Computed values

In₃NbTi₄ in #123 by r2SCAN => density 7.09 g/cm³, energy above competing phases 18 meV/atom, cohesive energy 4.27 eV/atom, states at Fermi level 0.43 per eV per atom
double perovskite Cs2NaScCl6 in Fm-3m by r²SCAN+rVV10 => density 3.23 g/cm³, energy above competing phases -27 meV/atom, cohesive energy 3.94 eV/atom